Calculated properties

| Crystal | Space group | Case | Functional | Integrated spin density summed over all Hf sites [electrons] | Integrated spin density summed over all O sites [electrons] | Integrated spin density summed over all Ta sites [electrons] | Integrated spin density summed over all Y sites [electrons] |
|---|---|---|---|---|---|---|---|
| monoclinic HfO<sub>2</sub> | P2<sub>1</sub>/c | Y<sub>Hf</sub>–Ta<sub>Hf</sub> pair, defect charge -1, electron spin 1/2, point symmetry ~C1 | DD-PBE0 on HSE06 geometries | 0.07 | 0.25 | 0.67 | 0.00 |